When one impact of a neutral 25 eV He atom on uncovered W(100) substrate (target at 0 K, bombarded at normal incidence, line of incidence 1.65 and 1.80 Å from two W atoms in the top surface plane, depth zero at the highest host atom, negative on the vacuum side) is calculated with r2SCAN molecular dynamics (remark: one trajectory, not a mean), the kinetic energy of the projectile (at 12.5 fs) is 3.08 eV, the kinetic energy of the projectile (at 13.8 fs) is 10.94 eV, the kinetic energy of the projectile (at 21.7 fs) is 15.65 eV, the kinetic energy of the projectile (at 28.2 fs) is 18.80 eV, the kinetic energy of the projectile (at 32.4 fs) is 21.70 eV and the kinetic energy of the projectile (at 38.4 fs) is 22.13 eV.